DFT results

Fe2NiCu in Pmmm by DFT (r2SCAN) → magnetization 1.64 T, spin polarization at the Fermi level -44 %
V6FeAl in Pm-3 by DFT (r2SCAN) → magnetization 0.071 T, spin polarization at the Fermi level -3 %
C16H32CoN2O16P4 in P-1 by r²SCAN+rVV10 → magnetization 0.052 T
Fr2TaBr6 in Fm-3m by r²SCAN+rVV10 → magnetization 0.037 T
ZnCrF6 in R-3 by r²SCAN+U → magnetization 0.24 T
Tl2Pb2NpO6 in C2/m by DFT (r2SCAN) → magnetization 0.052 T
Ag4Cu2F9 in C2/c by r²SCAN+U → magnetization 0.17 T, spin polarization at the Fermi level -100 %
Y12Ni6Au in Im-3 by DFT (r2SCAN) → magnetization 0.080 T, spin polarization at the Fermi level -22 %
LaNiZr2N4 in Cmcm by DFT (r2SCAN) → magnetization 0.11 T, spin polarization at the Fermi level -63 %
La3Zn4Al2 in C2/m by DFT (r2SCAN) → magnetization 0.074 T, spin polarization at the Fermi level 45 %
Ta2Mn3Co in R-3m by DFT (r2SCAN) → magnetization 1.06 T, spin polarization at the Fermi level 9 %
CrMn2Rh in P4/mmm by DFT (r2SCAN) → magnetization 1.05 T, spin polarization at the Fermi level 54 %